We ran GGA-PBEsol on orthorhombic InGaAlSb$_{3}$ (Imm2) and found that its E$_{f}$ is -0.09 eV atom⁻¹.
When monoclinic W$_{3}$GeSi$_{5}$ (Cm) is calculated with GGA-PBEsol, the atomic volume is 13.6 A^3/atom.
We ran GGA-PBEsol on tetragonal AgGaS$_{2}$ (remark: doubtful) and found that its ⟨ε$_{∞}$⟩ is 7.598 and its directionally averaged long-wavelength refractive index is 2.756. In the lab, AgGaS2 (I-42d) shows an electronic permittivity of 5.7 (chalcopyrite) and a refractive index of 2.4 (chalcopyrite, mid-infrared).
We ran SevenNet-0 (machine-learned potential) on Cr2FeCoO6 (R3) and found that its Voigt–Reuss–Hill shear modulus is 44.93 GPa, its aggregate Young's modulus Y (VRH) is 121.7 GPa, its elastic stiffness coefficient c$_{11}$ is 223.9 GPa, its elastic stiffness coefficient c$_{12}$ is 124.5 GPa, its elastic stiffness coefficient c$_{13}$ is 95.90 GPa and its elastic stiffness coefficient c$_{33}$ is 184.7 GPa.
When hexagonal WSi$_{2}$ (P6/mmm) is calculated with GGA-PBEsol (remark: doubtful), the mean Fermi velocity ⟨v$_{F}$⟩ is 7.482 10⁵ m/s.
When orthorhombic Nb$_{2}$CuAl (Pmmm) (biaxially strained by +1% in the (001) plane) is calculated with BLYP, the density of states within about 0.2 eV of the Fermi energy is 0.714 states/eV per atom.
When rhombohedral ordered Zr$_{0.25}$Ti$_{0.75}$N (R-3m) is calculated with GGA-PBE, the lattice parameter a is 3.070 Å, the cell length c is 30.08 Å, the density is 5.900 g/cc and the mean nearest-neighbor separation is 2.156 Å.
We ran r²SCAN on trigonal In$_{5}$BN$_{6}$ (P3m1) and found that its atomic volume is 14.2 A^3/atom.